Simulation summary

At the HSE06 level, wurtzite GaN alloyed with Y at 4.17% of the cation sites (no applied stress, one SQS realization with cell contents Ga46Y2N48) (remark: not checked against measurements) shows a static permittivity perpendicular to c (at fixed strain) of 9.54 and a static permittivity along c (at fixed strain) of 10.69.
At the r2SCAN level, wurtzite Al0.67Sc0.33N alloyed with Y at 8.33% of the cation sites ((0001) film, in-plane biaxial strain -2%, a single quasi-random Al28Sc16Y4N48 configuration) (remark: not checked against measurements) shows a static permittivity perpendicular to c (at fixed strain) of 9.99 and a static permittivity along c (at fixed strain) of 12.76.
At the PBEsol level, wurtzite Al0.75Sc0.25N alloyed with B at 8.33% of the cation sites ((0001) film, in-plane biaxial strain -2%, a single quasi-random Al32Sc12B4N48 configuration) (remark: not checked against measurements) shows a static permittivity perpendicular to c (at fixed strain) of 10.54 and a static permittivity along c (at fixed strain) of 12.12.
According to r2SCAN, wurtzite Al0.67Sc0.33N with Be on 18.8% of the cation sites and compensating vacancies on 6.25% of the N sites (stress-free, one quasi-random Al23Sc16Be9N45 cell) has a static permittivity perpendicular to c (at fixed strain) of 9.78 and a static permittivity along c (at fixed strain) of 15.75.
At the LDA level, wurtzite Al0.83Sc0.17N alloyed with Ga at 16.7% of the cation sites (no applied stress, one SQS realization with cell contents Al32Sc8Ga8N48) shows a static permittivity perpendicular to c (at fixed strain) of 9.25 and a static permittivity along c (at fixed strain) of 11.42.
At the r2SCAN level, wurtzite GaN alloyed with Lu at 33.3% of the cation sites ((0001) film, in-plane biaxial strain +3%, a single quasi-random Ga32Lu16N48 configuration) (remark: not checked against measurements) shows a static permittivity perpendicular to c (at fixed strain) of 11.50 and a static permittivity along c (at fixed strain) of 15.31.
According to r²SCAN+rVV10, wurtzite GaN with 12.5% Li and 12.5% Nb on the cation sublattice (no applied stress, one SQS realization with cell contents Ga36Li6Nb6N48) (remark: not checked against measurements; the gap is narrow, which makes responses unsure) has a static permittivity perpendicular to c (at fixed strain) of 12.26 and a static permittivity along c (at fixed strain) of 27.50.
According to LDA, wurtzite GaN with 16.7% Zn and 16.7% Hf on the cation sublattice ((0001) film, in-plane biaxial strain 0%, a single quasi-random Ga32Zn8Hf8N48 configuration) (remark: not checked against measurements) has a static permittivity perpendicular to c (at fixed strain) of 11.03 and a static permittivity along c (at fixed strain) of 13.89.
According to HSE06, wurtzite AlN alloyed with Sc at 45.8% of the cation sites (no applied stress, one SQS realization with cell contents Al26Sc22N48) has a static permittivity perpendicular to c (at fixed strain) of 9.72 and a static permittivity along c (at fixed strain) of 15.19.
At the PBEsol level, wurtzite GaN alloyed with Sc at 41.7% of the cation sites ((0001) film, in-plane biaxial strain +2%, a single quasi-random Ga28Sc20N48 configuration) (remark: not checked against measurements) shows a static permittivity perpendicular to c (at fixed strain) of 11.96 and a static permittivity along c (at fixed strain) of 16.95.
At the LDA level, wurtzite ZnO with Ca on 41.7% of the cation sites (stress-free, one quasi-random Zn28Ca20O48 cell) (remark: not checked against measurements) shows a static permittivity perpendicular to c (at fixed strain) of 8.57 and a static permittivity along c (at fixed strain) of 12.39.
At the HSE06 level, wurtzite Al0.75Sc0.25N with 2.08% Si on the cation sublattice and 2.08% C on the anion sublattice (no applied stress, one SQS realization with cell contents Al35Sc12SiCN47) shows a static permittivity perpendicular to c (at fixed strain) of 8.99 and a static permittivity along c (at fixed strain) of 12.13.
According to r²SCAN+rVV10, wurtzite Al0.67Sc0.33N alloyed with Ga at 16.7% of the cation sites ((0001) film, in-plane biaxial strain +2%, a single quasi-random Al24Sc16Ga8N48 configuration) (remark: not checked against measurements) has a static permittivity perpendicular to c (at fixed strain) of 10.08 and a static permittivity along c (at fixed strain) of 15.00.
According to LDA, wurtzite GaN with Gd on 33.3% of the cation sites ((0001) film at -3% biaxial strain, one quasi-random Ga32Gd16N48 cell) (remark: not checked against measurements) has a static permittivity perpendicular to c (at fixed strain) of 12.60 and a static permittivity along c (at fixed strain) of 13.95.
According to PBEsol, wurtzite Al0.67Sc0.33N alloyed with Gd at 12.5% of the cation sites (no applied stress, one SQS realization with cell contents Al26Sc16Gd6N48) has a static permittivity perpendicular to c (at fixed strain) of 11.16 and a static permittivity along c (at fixed strain) of 16.03.
At the r²SCAN+rVV10 level, wurtzite AlN alloyed with Sc at 16.7% of the cation sites ((0001) film, in-plane biaxial strain +2%, a single quasi-random Al40Sc8N48 configuration) (remark: not checked against measurements) shows a static permittivity perpendicular to c (at fixed strain) of 8.93 and a static permittivity along c (at fixed strain) of 11.93.
According to HSE06, wurtzite AlN doped with Y (8.33% of all cation sites), with the dopants restricted to alternating c-planes (relaxed lattice, Al44Y4N48 simulation cell) has a static permittivity perpendicular to c (at fixed strain) of 8.43 and a static permittivity along c (at fixed strain) of 9.91.
According to PBEsol, wurtzite Al0.75Sc0.25N with C and O substituting for 4.17% and 4.17% of the anions, respectively (no applied stress, one SQS realization with cell contents Al36Sc12C2N44O2) has a static permittivity perpendicular to c (at fixed strain) of 9.69 and a static permittivity along c (at fixed strain) of 15.20.
At the LDA level, wurtzite Ga0.75Sc0.25N alloyed with Y at 12.5% of the cation sites (no applied stress, one SQS realization with cell contents Ga30Sc12Y6N48) (remark: not checked against measurements) shows a static permittivity perpendicular to c (at fixed strain) of 11.47 and a static permittivity along c (at fixed strain) of 15.69.
According to r²SCAN+rVV10, wurtzite GaN with 4.17% Ca and 2.08% Nb on the cation sublattice (no applied stress, one SQS realization with cell contents Ga45Ca2NbN48) (remark: not checked against measurements) has a static permittivity perpendicular to c (at fixed strain) of 10.03 and a static permittivity along c (at fixed strain) of 11.23.
According to PBEsol, wurtzite Ga0.75Sc0.25N with Gd on 2.08% of the cation sites (stress-free, one quasi-random Ga35Sc12GdN48 cell) (remark: not checked against measurements) has a static permittivity perpendicular to c (at fixed strain) of 11.16 and a static permittivity along c (at fixed strain) of 13.54.
At the r²SCAN+rVV10 level, wurtzite Al0.83Sc0.17N with charge-compensating vacancies on 2.08% of cation sites and 2.08% of N sites (no applied stress, one SQS realization with cell contents Al39Sc8N47) shows a static permittivity perpendicular to c (at fixed strain) of 8.86 and a static permittivity along c (at fixed strain) of 11.48.
According to r²SCAN+rVV10, wurtzite AlN alloyed with B at 12.5% of the cation sites (no applied stress, one SQS realization with cell contents Al42B6N48) has a static permittivity perpendicular to c (at fixed strain) of 8.45 and a static permittivity along c (at fixed strain) of 9.81.
At the LDA level, w-GaN (0% biaxial strain in the (0001) plane of the film) (remark: not checked against measurements) shows a static permittivity perpendicular to c (at fixed strain) of 9.71 and a static permittivity along c (at fixed strain) of 10.70.
According to LDA, wurtzite GaN with 25% Mg and 12.5% Ta on the cation sublattice (no applied stress, one SQS realization with cell contents Ga30Mg12Ta6N48) (remark: not checked against measurements) has a static permittivity perpendicular to c (at fixed strain) of 10.61 and a static permittivity along c (at fixed strain) of 12.41.
At the r2SCAN level, Zr-substituted wurtzite AlN (cation-site fraction 6.25%) with compensating cation vacancies (cation-site fraction 2.08%) (no applied stress, one SQS realization with cell contents Al44Zr3N48) shows a static permittivity perpendicular to c (at fixed strain) of 8.37 and a static permittivity along c (at fixed strain) of 11.71.
According to HSE06, wurtzite AlN alloyed with Yb at 25% of the cation sites (no applied stress, one SQS realization with cell contents Al36Yb12N48) has a static permittivity perpendicular to c (at fixed strain) of 9.01 and a static permittivity along c (at fixed strain) of 11.69.
According to r2SCAN, (Mg, Hf)-codoped wurtzite AlN (12.5% and 12.5% of cation sites, respectively) with the dopants ordered into continuous columns parallel to c (relaxed lattice, Al36Mg6Hf6N48 simulation cell) has a static permittivity perpendicular to c (at fixed strain) of 8.48 and a static permittivity along c (at fixed strain) of 11.83.
According to PBEsol, wurtzite GaN with In on 50% of the cation sites (stress-free, one quasi-random Ga24In24N48 cell) (remark: not checked against measurements; the gap is narrow, which makes responses unsure) has a static permittivity perpendicular to c (at fixed strain) of 12.54 and a static permittivity along c (at fixed strain) of 13.86.
At the LDA level, wurtzite AlN with 16.7% Ca and 16.7% Ti on the cation sublattice ((0001) film, in-plane biaxial strain -2%, a single quasi-random Al32Ca8Ti8N48 configuration) (remark: not checked against measurements) shows a static permittivity perpendicular to c (at fixed strain) of 10.45 and a static permittivity along c (at fixed strain) of 12.62.
According to r2SCAN, wurtzite Ga0.75Sc0.25N alloyed with Lu at 12.5% of the cation sites (no applied stress, one SQS realization with cell contents Ga30Sc12Lu6N48) (remark: not checked against measurements) has a static permittivity perpendicular to c (at fixed strain) of 10.77 and a static permittivity along c (at fixed strain) of 14.33.
According to r²SCAN+rVV10, wurtzite Al0.75Sc0.25N with La on 16.7% of the cation sites (stress-free, one quasi-random Al28Sc12La8N48 cell) has a static permittivity perpendicular to c (at fixed strain) of 12.76 and a static permittivity along c (at fixed strain) of 16.04.